First-principles data

We ran r²SCAN+rVV10 on the reaction O-H* + Ti(OiPr)4 → O-Ti(OiPr)3* + iPrOH (first ligand exchange) on hydroxylated ZnO(10-10) (wurtzite) with 3.0 terminal OH, 3.0 bridging OH and 3.0 H2O per square nanometre (slab model with a 1.34 nm² lateral cell) and found that its zero-point vibrational energy (ZPVE) correction to the adsorption energy of the reactant before it reacts is 0.01 eV and its ΔZPE of reaction (separated reactants → separated products) is 0.00 eV. When a surface O atom (bonded to Ti, and to Ti of the adsorbate; level with the adsorbate-free surface's top heavy atom) beside the adsorbed product of the step O-H* + TiF4 → O-TiF3* + HF on hydroxyl-covered anatase TiO2(001) with a terminal OH density of 4.7 × 10¹⁴ cm⁻² (adsorbed at a surface density of 0.78 × 10¹⁴ per cm²) is calculated with r²SCAN+rVV10 (remark: the real surface's full reconstruction is left out; the product may have lower forms), the internuclear distance of the oxygen-titanium bond is 1.78 angstrom and the bond length between surface O and adsorbate Ti is 1.81 angstrom. We ran HSE06 on interstitial H close to the a-SiO2/(010)-oriented β-Ga2O3 interface (0.0 Å into the β-Ga2O3 from interface 2, bonded to 1 O at charge +1, bonded to 1 Ga at charge -1) (remark: one site in one model; the H stays a proton, with its electrons on the stack's own atoms; this method missed its lab check) and found that its isotropic 69Ga hyperfine parameter at the most spin-polarized atom in charge state 0 is 5315.5 MHz. We ran rev-vdW-DF2 on *AlH(CH3)2 → *Al(CH3)2 + *H on the Al/Ru-terminated RuAl(110) facet (remark: it probably has a faster way to split) and found that its d(Al–H) at the transition state for the bond being cleaved is 2.46 angstrom, its TS imaginary mode frequency with a frozen slab (absolute value) is 457 cm⁻¹, its net Bader charge on the adsorbate in the activated complex is 0.34 e and its ΔE_ZPE‡ for the forward reaction is -0.09 eV. We ran LAK on r²SCAN geometries on an O atom (bonded to 1 In, 1 Ga and 1 Zn; 3.14 Å from the defect) at an O vacancy with one H 2.6 Å away (charge -1; as H on metal; the missing O was bonded to 3 In; the metals nearest to the vacant site are In at 1.5 Å, In at 2.0 Å, In at 2.3 Å, Ga at 3.1 Å and Zn at 3.2 Å) in amorphous phase of In-Ga-Zn-O with 2:3:1 cation stoichiometry (remark: such values missed their lab check; a learned potential made the glass; metals trap two of the electrons, and in HSE06 such forms are almost never as stable as charge +1) and found that its ¹⁷O QCC (C_Q) is 3.01 MHz. We ran r²SCAN with HSE06 band edges on a Ce atom occupying a Ga lattice site (Ce_Ga) in GaAl3P4 (gallium aluminum phosphide) in P-43m, No. 215 (ordered phase of the alloy) (remark: less sure for a partly filled d or f shell; not checked against measurements) and found that its (+/0) donor level above the valence band is 0.57 eV and its (+/0) donor level below the conduction band is 1.74 eV. When Fe diffusion by exchange with a vacancy in Ni-Al compound Ni2Al3 in P-3m1, No. 164 (substitutional on the Al site, paired with V_Al) is calculated with RPBE on r²SCAN geometries (remark: not checked against measurements), the Eb(solute–vacancy), with Eb > 0 for attraction is 0.02 eV. We ran r²SCAN+rVV10 on initially unpassivated GaN(10-10) with hydrogen adsorbed to an areal density of 8.1 atoms/nm² (periodic surface cell, 0.99 nm² in area) (remark: from a provisional projection) and found that its mean H-Ga ICOHP for added hydrogen bonded to 1 Ga is -6.10 eV and its avg. H-Ga bond order from ICOBI, added H on 1 Ga is 0.87. When a Zn atom (bonded to 4 O; 3.44 Å from the defect) at an O vacancy with one H 2.4 Å away (charge -1; as H on metal; the missing O was bonded to 1 In and 2 Zn; the metals nearest to the vacant site are Zn at 1.5 Å, Zn at 1.6 Å, In at 2.4 Å, Zn at 2.8 Å and Zn at 2.9 Å) in amorphous In-Ga-Zn oxide (In:Ga:Zn = 5:1:6) is calculated with r2SCAN (remark: such values missed their lab check; a learned potential made the glass; it may ionize in a larger cell; metals trap two of the electrons, and in HSE06 such forms are almost never as stable as charge +1), the ⁶⁷Zn quadrupolar coupling constant C_Q is 26.5 MHz and the η (EFG) is 0.39. When O at an interstitial site in amorphous In-Zn oxide (In:Zn = 1:3 at. ratio) (at a site where it sits at charge 0 as a peroxide ion, one O bonded to Zn at 1.94, 2.08 and 2.15 Å, the other O to Zn at 1.99, 2.14 and 2.29 Å) is calculated with r2SCAN (remark: a learned potential made the glass; not checked against measurements, and a related check on crystals missed; a single hole may be bound too weakly; one site in one model; includes a lasting rearrangement of the glass; a lower form of another sort isn't counted), the (0/-) acceptor level below the conduction band is 0.09 eV. We ran r²SCAN+rVV10//rev-vdW-DF2 on TiF4 adsorbed on an aluminum-terminated Al3Ti(110) slab precovered with 17.1 hydrogen atoms per nm² (slab area 1.4 × 10⁻¹⁴ cm² per cell) (remark: the same calculation in rev-vdW-DF2 missed its lab check on clean surfaces; the search may have missed a lower arrangement of the layer; it binds differently on the clean surface) and found that its ΔΔE_ads vs. clean surface (positive = weaker binding) is 1.50 eV. When Fe in an interstitial position (Fe_i) in m-HfO2 (ground-state configuration in each charge state) is calculated with r2SCAN (remark: not checked against measurements), the relaxation volume in charge state +2 with the Fermi level at the valence band maximum is 6.3 Å³ and the Ω_rel for q = +2 with EF at the conduction-band minimum is 8.1 Å³. We ran PBEsol ΔSCF on HSE06 geometries on an O atom (bonded to 1 C at 1.45 Å and 1 Si at 1.63 Å with an angle of 118°; 2.6 Å from the defect's centre; 1.0 Å into the amorphous SiO2 from the interface) at a Si dangling bond (backed by three C) (charge -1; 0.2 Å into the 4H-SiC from the interface) in a stack of SiO2 film on (1-100)-oriented 4H-SiC (remark: atoms' shifts narrowly missed their lab check; one small model of the interface) and found that its EB − ⟨EB⟩ for O 1s (average taken inside the amorphous SiO2 without the defect) is -1.56 eV, its initial-state O 1s CLS vs. the mean line of the defect-free a-SiO2 interior is -0.46 eV and its final-state shift ΔEFS(O 1s) vs. the mean line inside a-SiO2 without the defect is -1.10 eV. We ran r2SCAN on an Ir atom occupying a Ga lattice site (Ir_Ga) in zincblende GaAs in F-43m, No. 216 (total magnetic moment 0 μB for q = +2 and 1 μB for q = +1) (remark: this method missed its lab check) and found that its (2+/+) double donor level above the valence band is 0.03 eV and its (2+/+) double donor level below the conduction band is 0.93 eV. When Sc on Mg's site next to a vacancy of Mg in MgO in Fm-3m (charge +1, spin 1, about C2v symmetry, nucleus: O with 5 Mg at 2.04 to 2.08 Å, 3.04 Å from the atom with the most spin, mean of 2 alike) is calculated with r²SCAN on HSE06 geometries (remark: HSE06, which gave the structure, may spread the hole too far), the CQ(¹⁷O) is -1.94 MHz and the site spin magnetisation (Voronoi-cell integration) is 0.159 electrons. We ran ωB97M-V/C-PCM//B3LYP-D4 on water-induced Ge–O bond scission in the SiGe-oxide model cluster Ge(OH)3-OSiH3 in aqueous media (4 additional explicit water molecules, pure water, associative mechanism) (remark: this method missed its lab check) and found that its G(reactant complex) − G(separated reactants) at 25 °C is 14.9 kJ/mol, its Gibbs free energy of the first intermediate (adduct) relative to the separated reactants at 25 °C is 37.3 kJ/mol, its Gibbs free energy of the second intermediate (adduct) relative to the separated reactants at 25 °C is 59.4 kJ/mol, its Gibbs free energy of the third intermediate (adduct) relative to the separated reactants at 25 °C is 47.3 kJ/mol and its Gibbs free energy of the product complex relative to the separated reactants at 25 °C is 31.3 kJ/mol.